Computed values

## gas-phase reaction Ga(dmae)3 → Ga(dmae)2 + dmae, dmae: 2-dimethylaminoethoxo
a collision-limit estimate on r2SCAN-D4//PBE0-D3(BJ) results
remark: not checked against measurements
upper-limit estimate of log10(k∞ / s⁻¹) at T = 200 °C: -17.9
upper-limit estimate of log10(k∞ / s⁻¹) at T = 300 °C: -11.0
upper-limit estimate of log10(k∞ / s⁻¹) at T = 400 °C: -6.2

## adsorbed Sn 3-mer on O-modified Ru(0001) (2×2 adlayer, θ = 1/4, hcp threefold sites), lowest-lying isomer found, unreacted with the support
RPBE results
remark: the same calculation in r2SCAN+rVV10 missed its lab check
island binding energy per atom with respect to well-separated adatoms (> 0 if bound): 0.01 eV
reaction energy for cluster(N) → cluster(N−1) + isolated adatom, all adsorbed: 0.22 eV
energy released per atom on forming the adsorbed cluster from free gas-phase atoms (positive if exothermic): 3.47 eV

## the third intermediate in the aqueous cleavage of the Si-N bond of Si(NHSiH3)2F-NHSiH3 (a cluster model of silicon nitride) by water (helped by H3PO4), 3 further explicit waters, etchant at 1 mol/L, associative path; at this point: adduct
ωB97M-V/SMD//B3LYP-D4 results
Si-N Wiberg bond order (bond to the leaving group): 0.47
IAO atomic charge at the Si centre: 1.82 e
IAO atomic charge on the departing N atom: -0.94 e
WBI(Si–O, new bond): 0.64

## clean rhodium (111) surface, reaction O2 → O* + O* (dissociative adsorption), periodic surface cell, 0.99 nm²
RPBE//r2SCAN+rVV10 results
remark: not checked against measurements; its electronic state is in doubt; r2SCAN+rVV10's magnetism here may be an artefact
pre-reaction adsorption energy, negative when bound: -0.88 eV
reaction energy relative to the separated reactants: -3.36 eV

## Cu (Fm-3m), decohesion at a (100) layer of antimony atoms substituting for copper, antimony sheet concentration 3.92/nm², equivalent to 1 in every 4 primitive planar cells, neutral supercell, split at an interlayer distance of 1.79 Å
r2SCAN results
remark: not checked against measurements
relaxed cleavage energy (sum over both faces): 2.25 J/m2

## Ge, Zn interstitial defect
DD-RSH-CAM results
remark: an unsure finite-size correction; a lower state may be missing; spin-orbit coupling matters here, and is left out; this method missed its lab check
(1+/0) defect level above the top of the valence band: 0.43 eV
(1+/0) defect level below the bottom of the conduction band: 0.28 eV

## the gas-phase dissociative ionization e⁻ + CoCl2(OH) → CoCl2 + OH⁺ + 2 e⁻
ωB97M-V//ωB97X-D3(BJ) results
remark: not checked against measurements
thermochemical threshold at 0 K: 14.70 eV

## fragmentation of cyclo[C(CH2CH3)(SiCl2)CHCHCHCH] into EtCp and SiCl2 (all species adsorbed) on the (100) plane of delta-phase Ni2Si (Ni termination, axes ordered b < a < c)
optB88-vdW//rev-vdW-DF2 results
remark: the same calculation in rev-vdW-DF2 missed its lab check
ETS − EIS, with the adsorbed reactant as initial state: 1.22 eV